Q: What does HSE06 give for the V_Si–Se_Si center in diamond cubic Si (charge +1, spin 1/2, about Cs symmetry, nucleus: Si with 3 Si at 2.36 to 2.48 Å, 3.68 Å from the atom with the most spin, mean of 2 alike) (remark: the isotropic part lacks core polarization)?
A: The ²⁹Si principal hyperfine coupling constant (smallest in magnitude) is -32.5 MHz, the median-magnitude eigenvalue of A(²⁹Si) is -34.2 MHz and the ²⁹Si HF tensor principal value Aii (largest in magnitude) is -40.4 MHz.

Q: What does r²SCAN+rVV10 give for single Ca adatom on a free-standing pristine 1T-HfSe2 monolayer (transition state for permeation through the layer) (remark: the spin state depends on the k-mesh)?
A: The Hirshfeld atomic spin moment, Ca is 0.07 μB and the net magnetic moment (spin) is 2 μB.

Q: What does rev-vdW-DF2 give for the Ag_Co defect 0.9 Å beneath the Co/Si-terminated (100) surface of CoSi (Ag shifts off the site during geometry optimization) (remark: this method missed its lab check on pure metals)?
A: The ΔE_seg (this site minus the equivalent site at 4.3 Å depth) is -1.60 eV.

Task: estimate the B3LYP-D4/C-PCM result for the second transition state in the aqueous oxidation of the Si-H bond of SiH(GeH3)F-H (a cluster model of SiGe) by H2O2 (3 further explicit waters, etchant at 1 mol/L, multistep oxidation; at this point: H-O forms, Si-H breaks and O-O breaks).
Answer: Si-H bond distance (bond to the leaving group) 1.560 Å and abs(ν_imag) 626 cm^-1